The (001) surface of NaLaTiO4 (space group P4/nmm) was studied in r2SCAN, where its surface energy equals 0.5 J/m2. Within r²SCAN+rVV10, the (0001) surface plane of praseodymium iridium chloride PrIrCl (space group P-3m1) is found to have a work function of 4.5 eV. The (001) surface plane of Ti-Pd-Au compound TiPdAu$_{2}$ (space group Pmmn) was studied in r2SCAN, where its work function equals 4.7 eV. the mercury cadmium zinc sulfide Hg$_{2}$CdZnS$_{4}$ (space group I-4) was studied in r²SCAN+rVV10, where its volume equals 24 Å³/atom.